Computed values

rock-salt calcium monosulfide in Fm-3m by rVV10 => TO phonon at Γ 225 cm⁻¹; vs expt.: zone-centre TO phonon = 229 cm⁻¹
B20 manganese silicide in P213 by r2SCANh => formation energy -0.1 eV/atom; vs expt.: formation enthalpy = -58.8 kJ/mol (298 K)
helvite (Mn4Be3Si3O12S) by revTPSS (remark: in its own antiferromagnetic order) => net magnetic moment 0.0 μB/atom
B1 strontium monosulfide by r2SCAN0 => electronic permittivity 4.00; vs expt.: electronic permittivity = 4.36 (rock-salt)